Calculated properties

[DFT-r2SCAN] Ag5Al2 in P-1, no. 2, gallium at the aluminum position, 1 of 8 replaced: length of lattice vector a = 4.948 Å, cell parameter along the b axis = 6.842 Å, unit-cell edge length c = 7.404 Å, mean dopant–neighbour distance over the 12 closest atoms = 2.867 Å, volume change per atom = 0.183 %
[PET-OMat-S (machine-learned potential)] Mg4Si4SeO11 in P1, no. 1, intermediate pair configuration: defect pairing energy (negative when pairing is favourable) = -3.748 eV
[AM05] Sr3SbBr3 in Pm-3m, no. 221, neutral antimony-on-bromine antisite defect, 28-atom host supercell (remark: doubtful: the moment doesn't fit the electron count, so bands are partly filled on this k-mesh): computed largest spacing between adjacent energy levels near the Fermi level = 0.999 eV, computed gap between the highest occupied and lowest unoccupied levels = 0.000 eV
[DFT-HSE06] V7Cr in I4/mmm, no. 139, niobium at the chromium position, 1 of 4 replaced: DOS within ~0.4 eV of EF = 1.113 states/eV per atom
[HISS] Sc3RhAl3Sn2 in P-62m, no. 189, (10-10) slab, 6.0 Å thick: work function = 4.01 eV
[DFT-HSE06] Fr2NaInBr6 in Fm-3m, no. 225: computed largest spacing between adjacent energy levels near the Fermi level = 3.059 eV, computed gap between the highest occupied and lowest unoccupied levels = 3.059 eV
[rev-vdW-DF2] Y4SiSeS2 in P2/m, no. 10, neutral selenium monovacancy, 32-atom host supercell: DOS within ~0.4 eV of EF = 0.350 states/eV per atom
[DFT-HSE06] FePO4 in C222_1, no. 20, manganese at the iron position, 1 of 4 replaced (remark: not the ground state): computed largest spacing between adjacent energy levels near the Fermi level = 3.624 eV, computed gap between the highest occupied and lowest unoccupied levels = 3.624 eV, total spin magnetic moment of the cell = 19 μB, largest local magnetic moment (spin contribution) = 4.050 μB
[DFT-HSE06] Pd7Cu4Ga in P-3m1, Ag substituting for Pd (next to 6 Cu and 8 Pd), 1 in 21: DOS within ~0.4 eV of EF = 0.267 states/eV per atom
[DFT-HSE06] Tl2MnBr2Cl4 in I4/mmm, no. 139: magnetic moment = 0.33 μB per atom
[r2SCAN+D3(BJ)-ATM] CaIr2O6 in P-31m, no. 162, (10-11) slab, 9.9 Å thick (remark: doubtful): E_vac − E_CBM = 5.28 eV
[DFT (LDA)] Fe5Co in P2/m, no. 10: DOS within ~0.4 eV of EF = 0.930 states/eV per atom, spin polarization P close to the Fermi level = 10.24 %, largest local magnetic moment (spin contribution) = 2.503 μB